Q: What does DD-PBE0 + transition-state theory with r2SCAN prefactors give for an O vacancy in amorphous In-Zn oxide (In:Zn = 1:1) (162-atom sample no. 7) (remark: a learned potential made the glass; not checked against measurements; corrected for the glass's own relaxation)?
A: The effective activation energy of defect diffusion, charge state +2, 100 to 400 °C is 1.41 eV and the log D0 (base 10, D0 in cm²/s) from the Arrhenius relation D = D0 exp(-Ea/kT), q = +2, 100 to 400 °C is -1.3.

Q: What does ωB97M-V/SMD//B3LYP-D4 give for the third intermediate in the aqueous cleavage of the Si-N bond of Si(NH2)3-NH2 (a cluster model of silicon nitride) by H3PO4 (3 further explicit waters, etchant at 1 mol/L, associative path; at this point: adduct)?
A: The bond order (Wiberg) of the Si–N linkage to the departing fragment is 0.49, the partial charge on the central Si from IAO population analysis is 1.76 e, the intrinsic atomic orbital (IAO) charge of the departing nitrogen is -0.78 e and the Si-O WBO (newly formed bond) is 0.72.

Q: What does RPBE//rev-vdW-DF2 give for NH3_ads + Cl_ads → NH2_ads + HCl_ads over MnP-type RhSi(011) with Si termination (cell axes b < a < c) (remark: not checked against measurements)?
A: The energy of reaction with all species adsorbed separately is 1.27 eV.

Q: What does r2SCAN meta-GGA give for an extra Ir atom in organosilicate glass (SiCOH) with two methyl groups to three Si (charge 0, mean over cells' lowest sites) (remark: not checked against measurements; the glass is a bond-switching model)?
A: The insertion energy relative to bulk Ir is 3.95 eV and the solution energy (atomic Ir reference) is -3.15 eV.

Q: What does r2SCAN meta-GGA give for an H atom (neighbours In at 1.76 Å (which has 4 O), In at 2.02 Å (6 O); nearest O at 2.27 and 2.48 Å) at interstitial H (charge -1; as H on metal; nearest metals In at 1.8 Å, In at 2.0 Å, Ga at 2.8 Å, In at 3.1 Å and Zn at 3.2 Å) in amorphous phase of In-Ga-Zn-O with 2:2:1 cation stoichiometry (remark: such values missed their lab check, which had only other elements; a learned potential made the glass; usually not the lowest form at this charge)?
A: The ²H quadrupole coupling C_Q (eQV_zz/h) is 0.081 MHz and the asymmetry parameter η of the electric field gradient tensor is 0.06.

Task: estimate the r2SCAN-D4/SMD//B3LYP-D4 result for the aqueous cleavage of the Si-O bond of Si(OH)2-O in the ring Si(OH)2O(Si(OH)2O)3 (a cluster model of SiO2) by HF with H3O⁺ (microsolvated by 3 additional H2O, c(preassociated etchant) = 1 mol/L, associative path) (remark: this method missed its lab check).
Answer: Gibbs free energy of the product complex relative to the separated reactants at 25 °C -10.2 kJ mol⁻¹

Q: What does harmonic transition-state theory on RPBE//rev-vdW-DF2 give for the NH3(a) + Br(a) → NH2(a) + HBr(a) step on a β-Mo2N(001) slab with both Mo and N in the terminating layer (remark: the program warned about an electronic state)?
A: The common logarithm of the rate constant of the forward reaction in s⁻¹ per site, at 200 °C and unit coverages is -8.0, the common logarithm of the rate constant of the forward reaction in s⁻¹ per site, at 300 °C and unit coverages is -4.6 and the common logarithm of the rate constant of the forward reaction in s⁻¹ per site, at 400 °C and unit coverages is -2.2.

Task: estimate the transition-state theory on rev-vdW-DF2//r2SCAN+rVV10 result for the reaction HexSH → C6H13S* + H* (by S-H scission, on the surface's metal atoms; HexSH = hexanethiol) on clean (100)-oriented TiN surface (surface cell area 1.16 nm², p = 10 Pa) (remark: this method missed its lab check on sticking probabilities; a structure isn't fully relaxed; assumes that the H is carried off; crowded by its periodic images; with estimated vibrations).
Answer: log10 of net reaction events per site per second at 150 °C, disregarding competing reactions 4.2, log10 of net reaction events per site per second at 250 °C, disregarding competing reactions 3.5, log10 of net reaction events per site per second at 350 °C, disregarding competing reactions 2.7 and log10 of net reaction events per site per second at 450 °C, disregarding competing reactions 2.2

Q: What does r2SCAN meta-GGA give for a freestanding [100]-oriented nanowire, 1.02 nm in diameter, of NbAs in #109 (16 atoms/cell, cell formula Nb8As8) (remark: not checked against measurements; partly reconstructed from the ideal cut; magnetic here, unlike the bulk, perhaps spuriously)?
A: The formation energy per atom relative to the parent bulk crystal at 0 K is 0.824 eV atom⁻¹ and the excess energy per unit nominal surface area at 0 K is 1.90 J/m^2.

Task: estimate the ωB97M-V//ωB97X-D3(BJ) result for the gas-phase reaction Si(OCH3)3(CH2CH2CH3) + Si(NH2)4 → Si(NH2)3(NHSi(OCH3)2(CH2CH2CH3)) + CH3OH (second reactant: a molecular model of an amino group; surface modeled: silicon nitride).
Answer: Eckart transmission coefficient for the highest-energy transition state at 100 °C 2.5, Eckart transmission coefficient for the highest-energy transition state at 200 °C 1.7, Eckart transmission coefficient for the highest-energy transition state at 300 °C 1.4 and Eckart transmission coefficient for the highest-energy transition state at 400 °C 1.3

Task: estimate the rev-vdW-DF2//r2SCAN+rVV10 result for the reaction Zn(OCH3)* + F* → Zn vacancy + ZnF(OCH3)(g) at a top Zn atom (originally bonded to 4 F and 1 O) on fluorinated wurtzite ZnO(10-10) with 11.9 F/nm² (1.34 nm² slab cell) (remark: not checked against measurements; the surface is metastable, as it has a lower form).
Answer: desorption energy of the etching product 2.64 eV

Task: estimate the PBE0-D3(BJ) on r2SCAN+rVV10 geometries result for the reaction B-O + NH3 → B-NH2 + H-O of one molecule with one B-O bond in BPSG with an atomic ratio B:P:Si = 3:2:14 (modeled as Si28B6P4O75) (on average for 3 bonds taken as representative) (remark: barely checked against measurements; the glass is a bond-switching model; probably about 0.2 eV too low, to judge by coupled cluster on molecules; at some sites it includes the molecule's move from another atom, where it may react more easily).
Answer: activation energy relative to the molecule's lowest-energy state next to the bond 1.75 eV

Task: estimate the r2SCAN meta-GGA result for the Σ85 (760)[001] symmetric tilt grain boundary in fcc Cu (remark: not checked against measurements; a lower structure may exist; may depend on the cell's size).
Answer: ideal work of separation 3.33 J/m^2

Q: What does r2SCAN meta-GGA give for an H interstitial near the Al2O3/Al0.25Ga0.75N(0001) interface (Ga-face (0001) Al0.25Ga0.75N/amorphous Al2O3 interface 1, 5.0 Å on the a-Al2O3 side, bonded to 1 O in charge state +1, to 2 Al in charge state -1) (remark: one site in one model; shallow levels aren't counted; its depth differs with its charge)?
A: The q(EF = E_VBM), Al0.25Ga0.75N is 1 e and the favored charge state under n-type-limit conditions, EF = EC of Al0.25Ga0.75N is -1 e.

Q: What does detailed balance with unit sticking on rev-vdW-DF2 give for Mo(PhEt)2 adsorbed on Mo(110) (PhEt: ethylbenzene) (remark: this method missed its lab check on binding energies)?
A: The log10(kd/s⁻¹) for desorption at 200 °C is -5.5, the log10(kd/s⁻¹) for desorption at 300 °C is -1.3 and the log10(kd/s⁻¹) for desorption at 400 °C is 1.5.

Q: What does r2SCAN-D4//ωB97X-D3(BJ) give for the gas-phase dissociative electron attachment e⁻ + SiH3(OPh) → SiH3 + OPh⁻ (remark: not checked against measurements)?
A: The thermochemical threshold at 0 K is 1.47 eV.

Q: What does r2SCAN+rVV10 give for an F atom (bonded to Si of the surface; F-surface Si 1.65 Å) of reacted XeF2 (split into Xe (with no bond to the surface) and 2 × F (on Si)) on Si3N4 (amorphous, 4.3 NH2 + 4.3 NH per nm²) (at a coverage of 0.86/nm²) (remark: one small patch, and a learned potential made the glass; the surface is metastable, as it has a lower form; other products may be lower)?
A: The Δz above the uppermost heavy atom of the adsorbate-free surface is -0.5 angstrom.

Task: estimate the r2SCAN meta-GGA result for O-site vacancy in 2:1 In:Zn amorphous oxide (cation atomic ratio) (EF at CBM, ½O2 as reference state, 168-atom structure no. 7) (remark: a learned potential made the glass; not checked against measurements; corrected for the glass's own relaxation).
Answer: ΔEf(min) + ΔEm(long-range) for charge state +2 2.35 eV

Q: What does r2SCAN+rVV10 give for an isolated slab with 4 metal-atom layers built from bulk P42/nmc HfO2 in the (001) orientation (indexed with a = 3.6 Å, b = 3.6 Å, c = 5.2 Å, coverage of 2 H2O per 25 Å² on each surface) (remark: not checked against measurements; the film left that phase as it relaxed, and what it became depends on the search)?
A: The average M–H2O bond length for surface H2O coordinated to 1 cation is 2.30 angstrom and the net Bader charge averaged over surface H2O units each bonded to 1 metal ion is 0.02 e.

Q: What does B2GP-PLYP-D3(BJ)//ωB97X-D3(BJ) give for gaseous TeH(CF3) (name: hydrido(trifluoromethyl)tellurium) (remark: not checked against measurements)?
A: The ionization energy without geometry relaxation is 9.34 eV, the first adiabatic ionization energy is 9.18 eV, the EA_adiab is 0.66 eV and the vertical detachment energy of the anion is 1.85 eV.

Task: estimate the LAK on r2SCAN geometries result for an O atom (bonded to 3 Ga; 2.38 Å from the defect) at an O vacancy (charge +2; the missing O was bonded to 3 Ga; nearest metals Ga at 2.2 Å, Ga at 2.2 Å, Ga at 2.8 Å, Ga at 3.3 Å and Zn at 3.4 Å) in amorphous Ga-Zn oxide (Ga:Zn = 2:1) (remark: such values missed their lab check; a learned potential made the glass; includes a lasting rearrangement of the glass).
Answer: ¹⁷O quadrupole coupling constant (C_Q) 5.16 MHz

Task: estimate the DD-PBE0 result for hydrogen interstitial (H_i) in amorphous Ga2O3 (number of atoms: 180, sample index: 8) (remark: a learned potential made the glass; the activation energy is too high, to judge by measurements).
Answer: minimax barrier for long-range diffusion starting at the lowest-energy site, charge state +1 1.34 eV

Q: What does PBEsol ΔSCF on r2SCAN+rVV10 geometries give for an In atom (bonded to 2 Si of the surface) of reacted InCl3 (split into In (on Si) and 3 × Cl (on Si)) on p(2×2) asymmetric-dimer reconstruction of clean Si(100) (at a coverage of 0.85/nm²) (remark: its lab check passed, but had no case like this; its calibration, in a metal, may not carry over; other products may be lower; less sure, as electrons probably drifted into a level that the hole pulls down)?
A: The In 3d5/2 binding energy (referenced to the vacuum level of the adsorbate-free surface, calibrated to one measured line) is 449.66 eV.

Task: estimate the DFT (PBEsol) result for the Al adatom on Al-terminated D513 Ni2Al3(0001) (ideal cut, lowest-energy termination) (remark: not checked against measurements; this ideal face wouldn't be stable in equilibrium).
Answer: ΔEf^eff vs. stoichiometric bulk at 300 °C -0.06 eV

Q: What does scalar-relativistic CCSD(T) give for the scandium–gallium neutral-atom pair in isolation (state: lowest found, energy reference: free atoms) (remark: not checked against measurements)?
A: The interatomic potential energy U(r) at r = 1.8 Å is 3.971 eV, the interatomic potential energy U(r) at r = 2 Å is 1.616 eV, the interatomic potential energy U(r) at r = 2.2 Å is 0.136 eV and the interatomic potential energy U(r) at r = 2.4 Å is -0.574 eV.

Q: What does r2SCAN meta-GGA give for Mg replacing Zr in monoclinic ZrO2 in #14 (in the q = 0 charge state)?
A: The net atomic charge from Bader analysis for one O atom 3.6 Å from the center of the defect is -1.31 e, the net atomic charge from Bader analysis for one Zr atom 3.7 Å from the center of the defect is 2.63 e, the net atomic charge from Bader analysis for one Zr atom 3.8 Å from the center of the defect is 2.64 e and the net atomic charge from Bader analysis for one O atom 4.6 Å from the center of the defect is -1.31 e.

Task: estimate the PBE0-D3(BJ)//ωB97X-D3(BJ) result for the gas-phase dissociative electron attachment e⁻ + AlCl2(dmp) → AlCl(dmp)⁻ + Cl (dmp: 3-dimethylaminopropyl) (remark: not checked against measurements).
Answer: thermochemical threshold at 0 K 4.66 eV

Task: estimate the DFT (PBEsol) result for monoclinic (P21/c) HfO2 with Ce on 6.25% of the cation sites (clamped to the polar phase's (111) plane at +1% biaxial strain, in its own lowest orientation, one quasi-random Hf30Ce2O64 cell) (remark: not checked against measurements; the monoclinic phase is strongly distorted).
Answer: mean strain-clamped static permittivity, electronic plus ionic 35.0, εzz(0) at fixed strain, z along the film normal, long axis ≈55° and twofold axis ≈55° from z, z within its acute angle 24.8, average high-frequency dielectric constant ε∞ 5.10, smallest principal component of the clamped static dielectric tensor 18.0, intermediate principal static κ at fixed strain 26.6 and greatest principal value of the static relative permittivity tensor at zero strain change 60.2

Task: estimate the PBEsol on rescaled r2SCAN geometries result for a freestanding (100) thin film (t = 1.33 nm) of Rh in #225 (thickness of 7 atomic planes).
Answer: electronic density of states at the Fermi energy, N(EF) 1.28 states/(eV atom)

Q: What does HSE06 on r2SCAN geometries give for a Ga atom (bonded to 4 O; 3.61 Å from the defect) at interstitial H (charge -1; as a hydroxyl; nearest metals Zn at 2.4 Å, Zn at 2.6 Å, In at 2.8 Å, Zn at 3.2 Å and In at 3.3 Å) in amorphous InGaZnO4 of low density (5.53 g/cm³) (remark: such values missed their lab check; a learned potential made the glass; metals trap two of the electrons, and in HSE06 such forms are almost never as stable as charge +1)?
A: The ⁷¹Ga quadrupolar coupling constant C_Q is -25.3 MHz.

Task: estimate the LAK result for LuMo6S8 in R-3 (r2SCAN structure).
Answer: Sharvin conductance per unit area through the (0001) plane 0.251 ×10¹⁵ S/m², Sharvin conductance per unit area through the (10-10) plane 0.0911 ×10¹⁵ S/m², Sharvin conductance per unit area through the (11-20) plane 0.0912 ×10¹⁵ S/m² and Sharvin conductance per unit area through the (10-11) plane 0.165 ×10¹⁵ S/m²

Task: estimate the DFT (PBEsol) result for polar orthorhombic (Pca21) HfO2 with Ce on 12.5% of the cation sites, with the dopants filling adjacent cation planes in turn, normal to the polar phase's b axis (stress-free, Hf28Ce4O64 cell).
Answer: lattice parameter a 5.261 angstrom, lattice constant b 5.075 angstrom and c-axis lattice constant 5.102 angstrom